Computed values

| formula | system | functional | remark | log10[uptake rate on W(110) / uptake rate on Si3N4] at 150 °C |
|---|---|---|---|---|
| uncovered W(110) vs. NH2/NH-terminated amorphous Si3N4 (4.3 and 4.3 per nm² respectively) | initial uptake of HfCl4 after the inhibitor 1-hexene (100 Pa; a layer with a one-molecule gap in each cell wherever it stays), precursor gas at 10 Pa | transition-state theory on r²SCAN+rVV10 (no better than guessing on published processes) | this method missed its lab check on sticking probabilities; first steps on ideal surfaces, not a film's selectivity; one patch of a glass that a learned potential made; the slab has a lower form; this approach missed its lab check on selectivity; uptake on Si3N4 may be too high; uptake on W(110) is rough | -1.0 |